Computed values

crystal & case & method & remark & result \\
\hline
sinoite (disilicon dinitride oxide) & defect pair of a carbon-on-nitrogen substitution and a nitrogen-on-oxygen antisite defect ($\mathrm{C_{N}}$–$\mathrm{N_{O}}$), net charge +2 e & r²SCAN & such values missed their lab check & initial-state N 1s ΔBE referenced to the defect-free host (1 atom, distance to defect center 3.4 Å, algebraic minimum over 2 nonequivalent sites at that distance) 1.43 eV; N 1s BE shift vs. defect-free bulk in the initial-state approximation (single atom 3.4 Å from the defect centre, higher-valued of 2 environments at this distance) 2.23 eV; defect-induced change in the 1s binding energy of one nitrogen atom 3.6 Å from the center of the defect (initial-state model, relative to the perfect crystal) 1.44 eV; defect-induced change in the 1s binding energy of one nitrogen atom 3.7 Å from the center of the defect (initial-state model, relative to the perfect crystal) 1.33 eV; defect-induced change in the 1s binding energy of one nitrogen atom 3.9 Å from the center of the defect (initial-state model, relative to the perfect crystal) 1.90 eV; defect-induced change in the 1s binding energy of one oxygen atom 4.1 Å from the center of the defect (initial-state model, relative to the perfect crystal) 2.24 eV \\
GaN (gallium nitride) & silver-on-gallium substitution ($\mathrm{Ag_{Ga}}$), net charge -2 e & r²SCAN & such values missed their lab check & defect-induced change in the 1s binding energy of one nitrogen atom 2.2 Å from the center of the defect (initial-state model, relative to the perfect crystal) -1.60 eV; initial-state N 1s BE shift vs. the perfect crystal (avg. of 3 atoms, 2.3 Å from defect center) -1.70 eV \\
AlN (aluminum nitride) & defect pair of a hafnium-on-aluminum substitution and a hafnium-on-aluminum substitution ($\mathrm{Hf_{Al}}$–$\mathrm{Hf_{Al}}$), net charge -2 e & r²SCAN & such values missed their lab check & defect-induced change in the 1s binding energy of one nitrogen atom 1.6 Å from the center of the defect (initial-state model, relative to the perfect crystal) -1.98 eV; initial-state N 1s BE shift vs. the perfect crystal (avg. of 2 atoms, 2.6 Å from defect center) -1.61 eV; initial-state N 1s BE shift vs. the perfect crystal (avg. of 2 atoms, 2.7 Å from defect center) -1.04 eV; initial-state N 1s BE shift vs. the perfect crystal (avg. of 2 atoms, 3.3 Å from defect center) -0.52 eV; initial-state N 1s BE shift vs. the perfect crystal (avg. of 2 atoms, 3.5 Å from defect center) -1.30 eV \\
β-silicon nitride & defect pair of a magnesium-on-silicon substitution and a magnesium-on-silicon substitution ($\mathrm{Mg_{Si}}$–$\mathrm{Mg_{Si}}$), net charge -2 e & r²SCAN & such values missed their lab check & defect-induced change in the 1s binding energy of one nitrogen atom 1.4 Å from the center of the defect (initial-state model, relative to the perfect crystal) -0.08 eV; defect-induced change in the 1s binding energy of one nitrogen atom 2.0 Å from the center of the defect (initial-state model, relative to the perfect crystal) -2.40 eV; average initial-state N 1s core-level shift (CLS, binding-energy scale) from pristine bulk for 2 atoms in the shell 2.6 Å from the defect center, lower in value of the shell's 2 environments -2.61 eV; N 1s BE shift vs. defect-free bulk in the initial-state approximation (single atom 2.6 Å from the defect centre, higher-valued of 2 environments at this distance) 2.22 eV; initial-state N 1s ΔBE referenced to the defect-free host (1 atom, distance to defect center 3.0 Å, algebraic minimum over 2 nonequivalent sites at that distance) -2.57 eV; N 1s BE shift vs. defect-free bulk in the initial-state approximation (single atom 3.0 Å from the defect centre, higher-valued of 2 environments at this distance) -2.42 eV \\